{"compound": "bare C54-TiSi2(001)", "system": "Cl atom (bonded to Ti of the surface; one of 2 alike) of reacted SiH2Cl2 (split into SiH2 (on Si and Ti) and 2 × Cl (on Ti)), coverage 0.64 per nm²", "method": "r²SCAN on r²SCAN+rVV10 geometries", "remark": "the thin slab distorts; the surface is metastable, as it has a lower form; other products may be lower", "ground-state Bader charge of Cl [e]": -0.63, "Bader charge of Cl with the core hole (hole charge included) [e]": -0.01, "number of electrons gained by the adsorbate on core-hole formation from Bader analysis, which overestimates the charge transfer": 0.54}
{"compound": "amorphous HfO2 with 6.7 OH per nm²", "system": "reaction [C6H6N]* + Hf(MeCp)2Me2 → Me* + [C6H6N]Hf(MeCp)2Me (Hf(MeCp)2Me2 = dimethylbis(methylcyclopentadienyl)hafnium) at a full inhibitor layer of aniline (bound by aniline + OH* → C6H6N* + H2O; 4.2 per nm²), 1.19 nm² cell, gas at 10 Pa", "method": "transition-state theory on rev-vdW-DF2//r²SCAN+rVV10", "remark": "not checked against measurements; one patch of a glass that a learned potential made; with estimated vibrations", "E_a for desorption of the gaseous product (Arrhenius, 250 °C) [eV]": 1.01, "log10 k_des (k_des in s⁻¹) for the gaseous product at 250 °C": 10.1}
{"compound": "aqueous cleavage of the Si-As bond of SiH2(OH)-AsH2 (a cluster model of arsenic-doped silicon) by HF", "system": "3 extra explicit H2O, [etchant] = 1 M, associative pathway", "method": "DLPNO-CCSD(T)/CBS//B3LYP-D4 plus ωB97M-V/SMD solvation", "remark": "this method missed its lab check", "Gibbs free energy of association of the separated reactants into the reactant complex at 25 °C [kJ mol⁻¹]": 27.0, "ΔG_TS1 vs. isolated reactants (Si–F bond making plus 2 H transfers, T = 25 °C) [kJ mol⁻¹]": 70.8, "ΔG(INT) vs. separated reactants (adduct, 25 °C) [kJ mol⁻¹]": 54.0, "Gibbs free energy of TS2 (Si–As bond cleavage with 2 H transfers) relative to the separated reactants at 25 °C [kJ mol⁻¹]": 66.0, "ΔG of the product complex vs. separated reactants (25 °C) [kJ mol⁻¹]": -66.5}
{"compound": "amorphous Si3N4 with 4.3 NH2 and 4.3 NH per nm²", "system": "reaction [C11H19O2]* + HfCp(NMe2)3 → NMe2* + [C11H19O2]Hf(C5H5)(NMe2)2 (HfCp(NMe2)3 = (cyclopentadienyl)tris(dimethylamido)hafnium) at a full inhibitor layer of 2,2,6,6-tetramethyl-3,5-heptanedione (enol) (bound by Hthd + NH2* → C11H19O2* + NH3; 1.7 per nm²), less one molecule per cell,, 1.16 nm² cell", "method": "HSE06-D3(BJ)//r²SCAN+rVV10", "remark": "not checked against measurements; from a constrained structure, not a true saddle; its edge-sharing tetrahedra may be unusually reactive; one patch of a glass that a learned potential made; the reference layer relaxed to a lower form; the slab has a lower form", "transition-state level, with the zero of energy at the separated reactants [eV]": 4.58, "activation barrier relative to the adsorbed state [eV]": 5.57}
{"compound": "a-Ga-Zn-O (cation ratio Ga:Zn = 5:1)", "system": "Ga atom (neighbours O at 1.82, 1.84, 1.86 and 1.89 Å; nearest metal Ga at 2.84 Å; 2.54 Å from the defect) at interstitial H (charge 0; as H on metal; nearest metals Ga at 2.0 Å, Ga at 2.1 Å, Ga at 2.3 Å, Ga at 2.5 Å and Ga at 3.0 Å)", "method": "DFT-r2SCAN", "remark": "a learned potential made the glass; this form is never the stable one in HSE06", "N_s↑ − N_s↓ in the atom's PAW sphere [electrons]": -0.002, "p-electron spin moment of the atom within its PAW sphere [electrons]": -0.004, "d-orbital spin population in the atom's PAW sphere [electrons]": -0.001}
{"compound": "zinc monoxide (ZnO)", "space_group": "P6_3mc", "system": "(10-10) IDB*, ε_∥ = +2% (biaxial, in-plane, tension positive), repeat distance 30 Å", "method": "HSE06 on r²SCAN geometries", "remark": "not checked against measurements; a shift away from the gap comes only from the repetition", "computed band gap reduction [eV]": -0.009, "valence band edge shift with respect to the perfect crystal [eV]": 0.006, "E_CBM − E_CBM(perfect crystal) [eV]": 0.016}
{"compound": "gaseous YCl3(PMe3)", "method": "PBE0-D3(BJ)", "coordination bond length Y-Cl, central atom to ligand [Å]": 2.464, "coordination bond length Y-P, central atom to ligand [Å]": 2.827, "IAO charge on the central Y [e]": 1.09, "atoms-in-molecules (AIM) charge of the central Y atom [e]": 2.08}
{"compound": "hydroxylated α-cristobalite SiO2(101) with 4.9 single silanols per nm²", "system": "reaction O-AlMe(OiPr)* + O3 → O-Al(OiPr)(CH2-OOOH)* (oxidant's insertion; following O-H* + AlMe2(OiPr) → O-AlMe(OiPr)* + CH4; the grafted Al is bonded to one O and one OH of the surface), 1.63 nm² supercell", "method": "transition-state theory on HSE06-D3(BJ)//r²SCAN+rVV10", "remark": "not checked against measurements; one determinant describes ozone poorly", "log10 of the rate constant in s⁻¹ from the adsorbed state at 300 °C": 7.6, "log10 of the rate constant in s⁻¹ from the adsorbed state at 400 °C": 8.2}
{"compound": "Ru(cyclo[C(CHCH3)CHCHCHCHCH])(chd)* dissociation on Ru(0001) (forming Ru(chd)* + cyclo[C(CHCH3)CHCHCHCHCH]*)", "system": "chd: 1,3-cyclohexadiene", "method": "r²SCAN+rVV10//rev-vdW-DF2", "remark": "the same calculation in rev-vdW-DF2 missed its lab check; close to its periodic image, so may depend on the cell's size; the barrier may be far too high, as the path may not begin at the reactant's lowest pose; no saddle, as the path falls straight to the products", "energy barrier of the proposed pathway from the adsorbed reactant [eV]": 0.49}
{"compound": "gas-phase ion-pair formation e⁻ + SiH3(dmae) → SiH3⁻ + dmae⁺ (rearranged) + e⁻", "system": "dmae: 2-dimethylaminoethoxo", "method": "ωB97M-V//ωB97X-D3(BJ)", "remark": "not checked against measurements", "thermodynamic threshold (T = 0 K) [eV]": 8.15}
{"compound": "cleavage of the OH–I bond in gas-phase HOI", "method": "CCSD(T)//ωB97X-D3(BJ)", "remark": "not checked against measurements", "bond cleavage energy at 0 K [eV]": 2.01}
{"compound": "Si(111):Br with one Br per top Si", "system": "etch step (*Si)3SiBr + HBr(g) → (*Si)2SiBr2 + *SiH (HBr breaking the Si-Si back bond), 1.15 nm² supercell", "method": "transition-state theory on r²SCAN+rVV10", "remark": "this method missed its lab check on barriers; a lower path may exist", "common logarithm of the reaction frequency per free site in s⁻¹ at 25 °C, gas supplied at 1 Torr": -62.9, "common logarithm of the reaction frequency per free site in s⁻¹ at 250 °C, gas supplied at 1 Torr": -35.1, "common logarithm of the reaction frequency per free site in s⁻¹ at 600 °C, gas supplied at 1 Torr": -20.2, "log10 of the rate constant (s⁻¹) from the adsorbed state at 25 °C": -56.6, "log10 of the rate constant (s⁻¹) from the adsorbed state at 250 °C": -27.7}
{"compound": "gas-phase ion-pair formation e⁻ + MgEtCl → MgCl⁻ + C2H5⁺ + e⁻", "method": "ωB97M-V//ωB97X-D3(BJ)", "remark": "not checked against measurements", "thermodynamic threshold (T = 0 K) [eV]": 8.86}
{"compound": "single Ru atom adsorbed at a close-packed step of W(110)", "method": "transition-state theory on PBEsol with r²SCAN+rVV10's prefactor", "remark": "the same calculation in r2SCAN+rVV10 missed its lab check on barriers", "single-path rate of adatom descent at the step via the hopping mechanism at 25 °C [s⁻¹]": 1.2e-15, "single-path rate of adatom descent at the step via the hopping mechanism at 100 °C [s⁻¹]": 3.5e-10, "single-path rate of adatom descent at the step via the hopping mechanism at 250 °C [s⁻¹]": 0.00063, "single-path rate of adatom descent at the step via the hopping mechanism at 400 °C [s⁻¹]": 1.8}
{"compound": "MoO2Cl2 on Mo(110) with 3.6 preadsorbed C2H5 per nm²", "system": "supercell area of 1.12 nm²", "method": "rev-vdW-DF2", "remark": "this method missed its lab check on clean surfaces; it may split as it lands", "adsorption energy ΔE_ads (exothermic negative) [eV]": -4.48, "adsorption energy difference from the bare surface (positive if weaker) [eV]": 0.51}
{"compound": "a-In-Zn-O (cation ratio In:Zn = 1:1)", "system": "O atom (bonded to 2 In and 2 Zn at 1.97 to 2.16 Å), defect-free, melt-quenched sample 3", "method": "DFT-r2SCAN", "remark": "such values missed their lab check; a learned potential made the glass", "¹⁷O C_Q [MHz]": -3.28, "EFG asymmetry parameter η": 0.75}
{"compound": "fourth transition state in the aqueous cleavage of the Ge-Ge bond of GeH(OH)2-GeH3 (a cluster model of germanium) by F⁻", "system": "3 further explicit waters, etchant at 1 mol/L, associative path; at this point: H transfer", "method": "B3LYP-D4/C-PCM", "internuclear distance of the scissile Ge–Ge bond to the leaving group [Å]": 4.327, "magnitude of the imaginary frequency ν‡ [cm⁻¹]": 1309}
{"compound": "an isolated pair of neutral Si and Bi atoms", "system": "lowest electronic state found, positive if the Bi end is positive", "method": "scalar-relativistic r²SCAN", "dipole moment μ at an interatomic distance of 1.2 Å [D]": 0.79, "dipole moment μ at an interatomic distance of 1.3 Å [D]": 0.55, "dipole moment μ at an interatomic distance of 1.4 Å [D]": 0.39, "dipole moment μ at an interatomic distance of 1.5 Å [D]": 0.31, "dipole moment μ at an interatomic distance of 1.6 Å [D]": 0.25, "dipole moment μ at an interatomic distance of 1.8 Å [D]": 0.22}
{"compound": "F atom elimination from SbFCl2 upon gas-phase electron capture to leave the SbCl2⁻ anion", "method": "ωB97M-V//ωB97X-D3(BJ)", "remark": "not checked against measurements; a ground state's spin is unsure", "thermodynamic threshold (T = 0 K) [eV]": 2.71}
{"compound": "TiN(100) (clean surface)", "system": "reaction MoO2Cl2 → MoO2Cl* + Cl* at a full inhibitor layer of pyridine (bound by pyridine → C5H4N* + ½ H2; 4.5 per nm²), lateral cell area 1.78 nm², under 10 Pa of gas", "method": "transition-state theory on optB88-vdW//r²SCAN+rVV10", "remark": "not checked against measurements; from a constrained structure, not a true saddle; the adsorbed precursor is ionized, so this holds only at about one per cell; the product can fall back, so it assumes a further step that takes 1 s; the top may be a constrained point on the way into the layer; with estimated vibrations", "log10 of net reaction events per site per second at 250 °C, disregarding competing reactions": -0.4, "log10 of net reaction events per site per second at 400 °C, disregarding competing reactions": -3.5, "log10 of net reaction events per site per second at 550 °C, disregarding competing reactions": -5.4}
{"compound": "isolated neutral Cs–W atom pair", "system": "zero of energy at infinitely separated atoms, lowest electronic state obtained", "method": "scalar-relativistic PBE0", "remark": "not checked against measurements; lacks spin-orbit coupling, which matters here", "E_int at R = 1.2 Å [eV]": 139.9, "E_int at R = 1.3 Å [eV]": 94.15, "E_int at R = 1.4 Å [eV]": 63.05, "E_int at R = 1.5 Å [eV]": 42.34, "E_int at R = 1.6 Å [eV]": 28.49, "E_int at R = 1.8 Å [eV]": 12.62}
{"compound": "In-Ga-Zn oxide (amorphous, 1:1:2 metal atomic ratio)", "system": "O atom (of a hydroxyl; neighbours Ga at 1.94 Å (which has 4 O), Zn at 2.05 Å (4 O), Zn at 2.21 Å (5 O); H at 0.998 Å; 1.0 Å from the defect) at interstitial H (charge +1; as a hydroxyl; nearest metals Ga at 2.4 Å, Zn at 2.5 Å, Zn at 2.6 Å, Zn at 2.8 Å and Ga at 2.9 Å)", "method": "HSE06 ΔSCF on r²SCAN geometries", "remark": "a learned potential made the glass; without the cell's charged background, about 0.2 eV higher per unit of positive charge", "ΔE_B(O 1s) with respect to the pristine-film O average [eV]": 1.84}
{"compound": "gas-phase dissociative ionization e⁻ + Cu(acac)(PF3) → Cu(PF3)⁺ + acac + 2 e⁻", "system": "acac: acetylacetonato", "method": "r²SCAN-D4//ωB97X-D3(BJ)", "remark": "not checked against measurements", "thermodynamic threshold (T = 0 K) [eV]": 11.35}
{"compound": "gas-phase electron-impact dissociative ionization Mo(SiH3)F5 + e⁻ → SiH3⁺ + MoF5 + 2e⁻", "method": "ωB97M-V//ωB97X-D3(BJ)", "remark": "not checked against measurements", "thermodynamic threshold (T = 0 K) [eV]": 8.95}
{"compound": "cubic rocksalt (B1) AlN with magnesium and hafnium substituting 12.5% and 12.5% of the cations, respectively", "system": "0 GPa, Al36Mg6Hf6N48 quasirandom supercell, single configuration", "method": "DFT (LDA)", "remark": "the same calculation in r2SCAN+rVV10 missed its lab check", "energy difference from the wurtzite phase, E − E_wurtzite [meV per formula unit]": 60.6}
{"compound": "NH3-aided reaction of Si(OH)3-NH2 (SiN cluster model) with liquid water to break the Si-N bond", "system": "3 extra explicit H2O, [etchant] = 1 M, associative pathway", "method": "r²SCAN-D4/SMD//B3LYP-D4", "remark": "this method missed its lab check; in ωB97M-V/SMD it lies below a neighboring minimum, so is no barrier from that side", "G_rel of the 2nd TS (H transfer, 25 °C, reference: reactants at infinite separation) [kJ mol⁻¹]": -4.7}
{"compound": "zinc-blende AlP", "space_group": "F-43m", "system": "Co on Al's site, charge -1, 3 unpaired electrons, no free-carrier scattering, 1e20 defects/cm³", "method": "r²SCAN + T-matrix and Boltzmann transport", "remark": "this method missed its lab check on dopants that give free carriers; the defect's scattering is probably a little low; leaves out scattering by the defect's spin or reorientation", "phonon thermal conductivity k_ph at 300 K for a Casimir length of 20 nm [W/(m·K)]": 11.9, "phonon thermal conductivity k_ph at 300 K for a Casimir length of 100 nm [W/(m·K)]": 25.6, "phonon thermal conductivity k_ph at 300 K for a Casimir length of 1000 nm [W/(m·K)]": 46.0}
{"compound": "amorphous In-Ga-Zn oxide (In:Ga:Zn = 1:3:2)", "system": "Ga atom (bonded to 4 O; 3.63 Å from the defect) at interstitial H (charge +1; as a hydroxyl; nearest metals Ga at 2.3 Å, Zn at 2.4 Å, Ga at 3.3 Å, Zn at 3.3 Å and Zn at 3.4 Å)", "method": "LAK on r²SCAN geometries", "remark": "such values missed their lab check; a learned potential made the glass", "⁷¹Ga QCC (C_Q) [MHz]": -9.6}
{"compound": "rhombohedral lanthanum aluminium oxide", "space_group": "R-3c", "system": "vacancy on the Al sublattice, charge -3, atom: Al with 6 O at 1.81 to 1.92 Å, 3.8 Å from the defect", "method": "r²SCAN ΔSCF", "remark": "such values missed their lab check, which had only other elements", "Al 2p core-level binding energy shift from the defect-free crystal [eV]": -0.60, "Al 2p initial-state CLS vs. defect-free bulk [eV]": -0.56, "core-hole screening component of the aluminum 2p XPS chemical shift vs. the defect-free crystal [eV]": -0.04}
{"compound": "a free-standing (111) film of 5 cation layers cut from cubic (fluorite, Fm-3m) CeO2", "system": "with 3 H2O taken up on each face per 51 Å² cell", "method": "r²SCAN+rVV10", "remark": "the same calculation in HSE06 missed its lab check; sensitive to the arrangement of H; the k-mesh can miss a band edge", "ionisation potential from the bulk valence band maximum at the higher-vacuum-level face [eV]": 6.62, "IP (bulk VBM, lower-vacuum-level side) [eV]": 6.19}
{"compound": "substrate-free ZrO2 film with a thickness of 4 cation layers, cut parallel to the (101) plane of the polar Pca21 crystal", "system": "polar axis ∥ c, adsorbate-free", "method": "r²SCAN on r²SCAN+rVV10 geometries", "remark": "not checked against measurements", "total energy of the corresponding bulk phase relative to the bulk m-phase (P21/c) [meV per cation]": 50.0, "vacuum level of the positively polarized surface relative to the negatively polarized surface [eV]": -0.99}
{"compound": "Ni2Al3", "space_group": "P-3m1", "system": "one H atom captured by the Ni monovacancy, H adjacent to 2 Al, relative to the defect-free crystal and gas-phase H2, pure Ni as reservoir for the removed Ni", "method": "r²SCAN+rVV10 on rescaled r²SCAN geometries", "remark": "not checked against measurements", "E_sol (no ZPE) [eV]": 2.18, "solution energy E_sol with r²SCAN ZPE [eV]": 2.19}